Calculated properties

* Ru (P63/mmc), ordered alloy with Sb on 1 of 16 Ru sites, neutral Ru15Sb cell of symmetry P-6m2: r2SCAN meta-GGA average lattice parameter a referred to the host unit cell 2.725 Å, c_avg (host-cell basis) 4.314 Å
* molybdenum (Im-3m), ordered alloy with Te substituting for 1 of 16 Mo atoms, Mo15Te (Pm-3m), neutral cell: RPBE average lattice parameter a referred to the host unit cell 3.192 Å
* Ge (Fd-3m), ordered alloy with P on 1 of 16 Ge sites, neutral Ge15P cell of symmetry F-43m: r2SCAN meta-GGA average lattice parameter a referred to the host unit cell 5.682 Å